DFT results

compound  symmetry  system  method  remark  result
Cu2WTe4  I-42m  -  DFT-r2SCAN  -  theoretical bandgap 0.80 eV
TmMg2  P4/nmm, tetragonal  -  DFT-r2SCAN  4f moments left out; the magnetic order is undecided  total magnetic moment per atom 0.12 μB/atom
(111) MgWO3 surface  P-1, triclinic  -  DFT-r2SCAN  -  surface energy σ 1.09 J/m²
Sr4Ca2Se3Cl6  C2/m, monoclinic  -  G₀W₀@r²SCAN  -  lowest direct r2SCAN+G0W0 bandgap 5.80 eV; lowest direct bandgap relative to the fundamental bandgap (one-shot GW from r2SCAN) 0.06 eV
P-doped Si (45 nm, 1×10²¹ cm⁻³) on B-doped Si (2×10¹⁷ cm⁻³) annealed for 0.001 s at 1250 °C at an interstitial supersaturation ratio of 2  -  -  VASP (r²SCAN) with the Fermi model  -  anneal-induced dopant drive-in 12.7 nm; Rsh 99.9 Ω/sq; junction steepness 0.904 nm/decade; electrically active impurity concentration at the surface 33.8 10¹⁹ cm⁻³
ordered AlSb0.5As0.5  I-42d, tetragonal  -  r²SCAN+D4  -  total magnetic moment per atom 0.00 μB/atom
ThNTe  P4/nmm  (001) surface  r²SCAN+rVV10  -  work function 6.23 eV
Sc2RuAl  Fm-3m  -  r²SCAN+rVV10  -  total magnetic moment per atom 0.00 μB/atom
LuAlO3  R3c, rhombohedral  -  r²SCAN+rVV10  -  atomic volume 9.9 Å³ per atom
Cd3GeO5  P4/nmm, tetragonal  -  DFT-HSE06  -  theoretical minimum vertical gap between the valence and conduction bands 1.98 eV
mixed FSi–SiH dimer structure (ε = +2%)  -  -  VASP (PBE, half hole)  -  Si 2p binding energy shift of the left atom 1.02 eV; Si 2p XPS shift of the right-hand atom 0.12 eV
Ca on CdS-capped InP(110) (cap thickness: 3 atomic layers)  -  -  Ours   (LDA)  -  electron injection barrier 0.252 eV; work per unit area to separate the interface into two free surfaces 1.07 J/m²
Au-segregated Σ11 (113) Al GB  -  -  DFT-PBE  -  grain boundary energy (GBE) 0.136 J/m²; work per unit area to separate the interface into two free surfaces 1.66 J/m²; ΔE_seg of the most weakly bound solute -0.116 eV; grain boundary expansion 0.586 Å
CsLaAu4  P6/mmm, hexagonal  -  DFT-r2SCAN  -  calculated density 9.94 g/cm³; decomposition energy (negative if stable) -7 meV per atom; cohesion energy 3.70 eV per atom; electronic density of states at the Fermi level N(EF) 0.28 per eV per atom
GaSb, doped with 10^18.5 cm⁻³ Zn, grown at 520 °C with anion share 0.5  -  -  Ours   (r²SCAN)  -  base-10 logarithm of the hole concentration per cm³ 18.56; supersaturation expressed as a chemical potential difference -0.813 eV
ScGaCO  R3m, rhombohedral  -  HSE06+D3  -  atomic volume 11.7 Å³ per atom
Ho2Ni2Pb  Cmmm  interstitial H  DFT-r2SCAN  4f moments left out  H binding energy (one added atom) 0.48 eV; volume occupied by a single inserted H atom 3.6 Å^3; total magnetic moment of the cell with one extra H atom relative to the pristine cell 0.00 Bohr magnetons
cubic K3Sb  Fm-3m, cubic  -  r²SCAN+rVV10  -  total magnetic moment per atom 0.00 μB/atom
PtGaAl  F-43m  -  DFT-r2SCAN  -  calculated density 9.37 g/cm³; decomposition energy (negative if stable) 7 meV per atom; cohesion energy 4.84 eV per atom; electronic density of states at the Fermi level N(EF) 0.36 per eV per atom
hydrogen at 160 °C in rhodium with 5 ppm added iridium  -  -  PBE with harmonic transition-state theory and trapping  -  log10 of the apparent diffusion coefficient in m²/s -11.95; log₁₀ of the permeability Φ in mol/(m·s·Pa^0.5) -14.88
(100) LaRhGe surface  Pnma, orthorhombic  -  DFT-r2SCAN  -  work function 3.20 eV
(0001) 2H-CdI2 surface  -  -  band alignment in G0W0 (on r²SCAN's bands)  -  ionization energy (G0W0) 7.64 eV; EA (G0W0, most stable surface) 3.75 eV
Ra7Ba25O32  Pm-3m, cubic  -  DFT-r2SCAN  -  atomic volume 21.8 Å³ per atom
ZrCu4Al8  I4/mmm, tetragonal  H in an interstitial position  DFT-r2SCAN  -  H binding energy (one added atom) -0.77 eV; volume occupied by a single inserted H atom 2.8 Å^3; total magnetic moment of the cell with one extra H atom relative to the pristine cell 0.00 Bohr magnetons